With HSE06, we obtain for triclinic ordered NaInAs0.75P0.25 (P1) a calculated band gap of 0.79 eV. Calculations on cubic YAuPd4 (F-43m) with r2SCAN (remark: doubtful) yield a density of states within about 0.2 eV of the Fermi level of 0.565 states/eV per atom. With HSE06+D3, we obtain for monoclinic C7H6N2 (P21) a lattice constant a of 7.505 Å, a lattice constant b of 5.726 Å, a lattice constant c of 7.655 Å, a density of 1.371 g/cm³, a mean distance to the nearest neighbour of 1.130 Å and a β of the conventional cell of 119.5 °. Calculations on hexagonal KLaO2 (P63/mmc) with DD-r2SCANH yield a calculated band gap of 6.43 eV. With r2SCAN+rVV10, we obtain for Ti7W6O30 (P3) a volume of 12.1 Å³ per atom. Calculations on NbCo2NiSi5 (P3m1) (+0.5% uniaxial strain along [1-100]) with r2SCAN yield a lattice constant a of 3.840 Å, a lattice constant c of 9.516 Å, a density of 5.617 g/cm³, a mean distance to the nearest neighbour of 2.316 Å, a shortest distance from Si to its first shell of neighbours of 2.274 Å and a longest distance from Si to its first shell of neighbours of 2.794 Å. Calculations on tetragonal TaAu3 (I4/mmm) with r2SCAN yield a density of 18.58 g/cm³, a mean distance to the nearest neighbour of 2.845 Å, a lattice constant a of 4.305 Å, a lattice constant c of 7.443 Å and a mean distance from the Au site to its 12 nearest neighbours of 2.912 Å. With MACE-MPA-0 (machine-learned potential), we obtain for SrCu3Ge4O12 (Im-3) (on the lattice of SrCu3Sn4O12) a bulk modulus of 81 GPa. With rev-vdW-DF2, we obtain for trigonal H2Mn2O3 (P-3m1) (remark: not the ground state) a shear modulus (Hill average) of 23.93 GPa, a Young's modulus (Hill average) of 62.66 GPa, an elastic constant C11 of 135.0 GPa, an elastic constant C12 of 67.80 GPa, an elastic constant C13 of 17.38 GPa and an elastic constant C33 of 68.56 GPa. With PBEsol, we obtain for monoclinic CrMoIr2 (P2/m) a volume of 13.7 Å³ per atom. Calculations on FeRhPdGa (F-43m) with r2SCAN yield a formation energy of -0.43 eV per atom. With PBEsol, we obtain for TaPd (P4/nmm) (+2% uniaxial strain along [100]) a volume of 16.2 Å³ per atom. Calculations on orthorhombic La2LuNiAl3Ge2 (Amm2) with MS-PBEl yield a density of states within about 0.2 eV of the Fermi level of 0.475 states/eV per atom. Calculations on HfCrRuAl (F-43m) with SevenNet-0 (machine-learned potential) yield a volume of 15.1 Å³ per atom. With BEEF-vdW, we obtain for cubic SrMoS3 (Pm-3m) (under an applied pressure of 6 GPa) a calculated band gap of 0.00 eV. With LDA, we obtain for cubic C12O12Ru4S4 (I-43m) a mean electron effective mass of 2.74 electron masses.